{"compound": "trigonal Zn2Au2LaMg (10-10)", "space_group": "P-3m1", "system": "7.8 Å thick", "method": "GGA-PBEsol", "work function Φ [eV]": 3.9}
{"compound": "YScAu2Ga2", "space_group": "P-3m1", "system": "(11-20) surface, 8.8 Å film", "method": "optB88-vdW", "work function Φ [eV]": 4.5}
{"compound": "orthorhombic ZnSc2 (100)", "space_group": "Pnma", "system": "6.1 Å thick", "method": "GGA-PBEsol", "work function Φ [eV]": 3.0}
{"compound": "orthorhombic AlMnGe (100)", "space_group": "Pnma", "system": "12.4 Å thick", "method": "GGA-PBEsol", "remark": "doubtful", "work function Φ [eV]": 4.4}
{"compound": "orthorhombic Zr3Mg (001)", "space_group": "Pmmn", "system": "11.0 Å thick", "method": "HSE", "work function Φ [eV]": 3.5}
{"compound": "hexagonal Zr4GeC2As (11-20)", "space_group": "P-6m2", "system": "5.0 Å thick", "method": "DFT-LDA", "work function Φ [eV]": 3.8}
{"compound": "InAu2Th", "system": "(110) slab, ~12 Å thick, outermost Au replaced by Hg", "method": "HSE", "work function Φ [eV]": 4.0}
{"compound": "TaWMo", "space_group": "Fmm2", "system": "(100) surface, 4.8 Å film", "method": "r²SCAN", "work function Φ [eV]": 4.0}
{"compound": "Y3IrO", "space_group": "Cmcm", "system": "(100) surface, 7.3 Å film", "method": "HSE", "work function Φ [eV]": 3.1}
{"compound": "CoSe2", "space_group": "P-3m1", "system": "sheet, 1 layer", "method": "HSE", "work function Φ [eV]": 6.2}
{"compound": "Al2AuZr", "system": "(001) slab, film thickness ~13 Å, plane indexed on the ordered lattice, In replacing the outermost Al atoms", "method": "r²SCAN", "work function Φ [eV]": 4.2}
{"compound": "orthorhombic Al4CrHf (001)", "space_group": "Pmma", "system": "6.6 Å thick", "method": "HSE", "work function Φ [eV]": 4.3}
{"compound": "tetragonal CoV8 (110)", "space_group": "I4/mmm", "system": "18.5 Å thick", "method": "GGA-PBEsol", "work function Φ [eV]": 4.9}
{"compound": "tetragonal Al3Rh2Ir (110)", "space_group": "P4/mmm", "system": "8.4 Å thick", "method": "OFR2", "work function Φ [eV]": 4.9}
{"compound": "hexagonal ZnLaSi (11-20)", "space_group": "P63/mmc", "system": "4.2 Å thick", "method": "BLYP", "work function Φ [eV]": 2.4}
{"compound": "B1 GaP (001)", "system": "12.7 Å thick", "measured": "GaP (F-43m): work function = 4.7 eV", "method": "PBEsol+D3(BJ)", "work function Φ [eV]": 4.8}